Simulation summary

gaseous AlBr2, name: aluminium dibromide / binary-encounter-Bethe (BEB) theory on G0W0 levels//ωB97X-D3(BJ) (remark: not checked against measurements) / electron-impact ionisation rate coefficient for Maxwellian electrons at kT = 2 eV 5e-16 m³/s / electron-impact ionisation rate coefficient for Maxwellian electrons at kT = 3 eV 3.8e-15 m³/s / electron-impact ionisation rate coefficient for Maxwellian electrons at kT = 5 eV 2.2e-14 m³/s / electron-impact ionisation rate coefficient for Maxwellian electrons at kT = 10 eV 1e-13 m³/s
gaseous Rh(Me-amd)(CO), name: carbonyl(N,N'-dimethylacetamidinato)rhodium / binary-encounter-Bethe (BEB) theory on G0W0 levels//ωB97X-D3(BJ) (remark: not checked against measurements) / electron-impact ionisation rate coefficient for Maxwellian electrons at kT = 2 eV 1.7e-15 m³/s / electron-impact ionisation rate coefficient for Maxwellian electrons at kT = 3 eV 9.3e-15 m³/s / electron-impact ionisation rate coefficient for Maxwellian electrons at kT = 5 eV 4.6e-14 m³/s / electron-impact ionisation rate coefficient for Maxwellian electrons at kT = 10 eV 2e-13 m³/s
gaseous CoCp(NMe3), name: (cyclopentadienyl)(trimethylamine)cobalt / binary-encounter-Bethe (BEB) theory on G0W0 levels//ωB97X-D3(BJ) (remark: not checked against measurements) / electron-impact ionisation rate coefficient for Maxwellian electrons at kT = 2 eV 2.4e-15 m³/s / electron-impact ionisation rate coefficient for Maxwellian electrons at kT = 3 eV 1.1e-14 m³/s / electron-impact ionisation rate coefficient for Maxwellian electrons at kT = 5 eV 5.2e-14 m³/s / electron-impact ionisation rate coefficient for Maxwellian electrons at kT = 10 eV 2.2e-13 m³/s
gaseous P(CF3), name: (trifluoromethyl)phosphorus / binary-encounter-Bethe (BEB) theory on G0W0 levels//ωB97X-D3(BJ) (remark: not checked against measurements) / electron-impact ionisation rate coefficient for Maxwellian electrons at kT = 2 eV 1.1e-16 m³/s / electron-impact ionisation rate coefficient for Maxwellian electrons at kT = 3 eV 1e-15 m³/s / electron-impact ionisation rate coefficient for Maxwellian electrons at kT = 5 eV 7.6e-15 m³/s / electron-impact ionisation rate coefficient for Maxwellian electrons at kT = 10 eV 4.5e-14 m³/s
gaseous SiH2(NsBu2), name: (di-sec-butylamido)dihydridosilicon / binary-encounter-Bethe (BEB) theory on G0W0 levels//ωB97X-D3(BJ) (remark: not checked against measurements) / electron-impact ionisation rate coefficient for Maxwellian electrons at kT = 2 eV 1e-15 m³/s / electron-impact ionisation rate coefficient for Maxwellian electrons at kT = 3 eV 6.9e-15 m³/s / electron-impact ionisation rate coefficient for Maxwellian electrons at kT = 5 eV 4.2e-14 m³/s / electron-impact ionisation rate coefficient for Maxwellian electrons at kT = 10 eV 2.1e-13 m³/s
gaseous HfCp(NMe2)3, name: (cyclopentadienyl)tris(dimethylamido)hafnium / binary-encounter-Bethe (BEB) theory on G0W0 levels//ωB97X-D3(BJ) (remark: not checked against measurements) / electron-impact ionisation rate coefficient for Maxwellian electrons at kT = 2 eV 2.1e-15 m³/s / electron-impact ionisation rate coefficient for Maxwellian electrons at kT = 3 eV 1.3e-14 m³/s / electron-impact ionisation rate coefficient for Maxwellian electrons at kT = 5 eV 7.1e-14 m³/s / electron-impact ionisation rate coefficient for Maxwellian electrons at kT = 10 eV 3.3e-13 m³/s
gaseous Ni(CO)3, name: tricarbonylnickel / binary-encounter-Bethe (BEB) theory on G0W0 levels//ωB97X-D3(BJ) (remark: not checked against measurements) / electron-impact ionisation rate coefficient for Maxwellian electrons at kT = 2 eV 4.1e-16 m³/s / electron-impact ionisation rate coefficient for Maxwellian electrons at kT = 3 eV 2.6e-15 m³/s / electron-impact ionisation rate coefficient for Maxwellian electrons at kT = 5 eV 1.5e-14 m³/s / electron-impact ionisation rate coefficient for Maxwellian electrons at kT = 10 eV 7.5e-14 m³/s
gaseous Se(tBu)2, name: bis(tert-butyl)selenium / binary-encounter-Bethe (BEB) theory on Hartree-Fock orbitals with an ωB97M-V threshold (remark: not checked against measurements) / electron-impact ionisation rate coefficient for Maxwellian electrons at kT = 2 eV 1e-15 m³/s / electron-impact ionisation rate coefficient for Maxwellian electrons at kT = 3 eV 6.3e-15 m³/s / electron-impact ionisation rate coefficient for Maxwellian electrons at kT = 5 eV 3.6e-14 m³/s / electron-impact ionisation rate coefficient for Maxwellian electrons at kT = 10 eV 1.8e-13 m³/s
gaseous GeBr2I, name: dibromoiodogermyl radical / binary-encounter-Bethe (BEB) theory on G0W0 levels//ωB97X-D3(BJ) (remark: not checked against measurements) / electron-impact ionisation rate coefficient for Maxwellian electrons at kT = 2 eV 7.5e-16 m³/s / electron-impact ionisation rate coefficient for Maxwellian electrons at kT = 3 eV 5.8e-15 m³/s / electron-impact ionisation rate coefficient for Maxwellian electrons at kT = 5 eV 3.4e-14 m³/s / electron-impact ionisation rate coefficient for Maxwellian electrons at kT = 10 eV 1.5e-13 m³/s
gaseous InMe(NHMe), name: methyl(methylamido)indium / binary-encounter-Bethe (BEB) theory on G0W0 levels//ωB97X-D3(BJ) (remark: not checked against measurements) / electron-impact ionisation rate coefficient for Maxwellian electrons at kT = 2 eV 8.7e-16 m³/s / electron-impact ionisation rate coefficient for Maxwellian electrons at kT = 3 eV 4.9e-15 m³/s / electron-impact ionisation rate coefficient for Maxwellian electrons at kT = 5 eV 2.5e-14 m³/s / electron-impact ionisation rate coefficient for Maxwellian electrons at kT = 10 eV 1.1e-13 m³/s
gaseous Si(SH)2, name: bis(sulfanyl)silicon / binary-encounter-Bethe (BEB) theory on G0W0 levels//ωB97X-D3(BJ) (remark: not checked against measurements) / electron-impact ionisation rate coefficient for Maxwellian electrons at kT = 2 eV 5.8e-16 m³/s / electron-impact ionisation rate coefficient for Maxwellian electrons at kT = 3 eV 4.2e-15 m³/s / electron-impact ionisation rate coefficient for Maxwellian electrons at kT = 5 eV 2.4e-14 m³/s / electron-impact ionisation rate coefficient for Maxwellian electrons at kT = 10 eV 1.1e-13 m³/s
gaseous TiCp(NH2)2, name: diamido(cyclopentadienyl)titanium / binary-encounter-Bethe (BEB) theory on G0W0 levels//ωB97X-D3(BJ) (remark: not checked against measurements) / electron-impact ionisation rate coefficient for Maxwellian electrons at kT = 2 eV 1.2e-15 m³/s / electron-impact ionisation rate coefficient for Maxwellian electrons at kT = 3 eV 7.1e-15 m³/s / electron-impact ionisation rate coefficient for Maxwellian electrons at kT = 5 eV 3.8e-14 m³/s / electron-impact ionisation rate coefficient for Maxwellian electrons at kT = 10 eV 1.7e-13 m³/s
gaseous RuCl(CO)3, name: tricarbonylchlororuthenium / binary-encounter-Bethe (BEB) theory on G0W0 levels//ωB97X-D3(BJ) (remark: not checked against measurements) / electron-impact ionisation rate coefficient for Maxwellian electrons at kT = 2 eV 5.5e-16 m³/s / electron-impact ionisation rate coefficient for Maxwellian electrons at kT = 3 eV 4.1e-15 m³/s / electron-impact ionisation rate coefficient for Maxwellian electrons at kT = 5 eV 2.5e-14 m³/s / electron-impact ionisation rate coefficient for Maxwellian electrons at kT = 10 eV 1.2e-13 m³/s
gaseous OH, name: hydroxyl radical / binary-encounter-Bethe (BEB) theory on G0W0 levels//ωB97X-D3(BJ) (remark: not checked against measurements) / electron-impact ionisation rate coefficient for Maxwellian electrons at kT = 2 eV 1e-17 m³/s / electron-impact ionisation rate coefficient for Maxwellian electrons at kT = 3 eV 1.4e-16 m³/s / electron-impact ionisation rate coefficient for Maxwellian electrons at kT = 5 eV 1.4e-15 m³/s / electron-impact ionisation rate coefficient for Maxwellian electrons at kT = 10 eV 9.8e-15 m³/s
gaseous PH2(NiPr2), name: (diisopropylamino)phosphine / binary-encounter-Bethe (BEB) theory on G0W0 levels//ωB97X-D3(BJ) (remark: not checked against measurements) / electron-impact ionisation rate coefficient for Maxwellian electrons at kT = 2 eV 7e-16 m³/s / electron-impact ionisation rate coefficient for Maxwellian electrons at kT = 3 eV 5.3e-15 m³/s / electron-impact ionisation rate coefficient for Maxwellian electrons at kT = 5 eV 3.4e-14 m³/s / electron-impact ionisation rate coefficient for Maxwellian electrons at kT = 10 eV 1.7e-13 m³/s
gaseous TaCl4(OMe), name: tetrachloro(methoxo)tantalum / binary-encounter-Bethe (BEB) theory on G0W0 levels//ωB97X-D3(BJ) (remark: not checked against measurements) / electron-impact ionisation rate coefficient for Maxwellian electrons at kT = 2 eV 3.9e-16 m³/s / electron-impact ionisation rate coefficient for Maxwellian electrons at kT = 3 eV 3.9e-15 m³/s / electron-impact ionisation rate coefficient for Maxwellian electrons at kT = 5 eV 2.8e-14 m³/s / electron-impact ionisation rate coefficient for Maxwellian electrons at kT = 10 eV 1.6e-13 m³/s